Computed values

We ran DFT (LDA) on tetragonal Cs2IF (P4/mmm, tetragonal) (remark: doubtful: the cell and its end members may not have kept one structure) and found that its mixing energy relative to CsF and CsI in the Fm-3m structure is 282.5 meV atom⁻¹.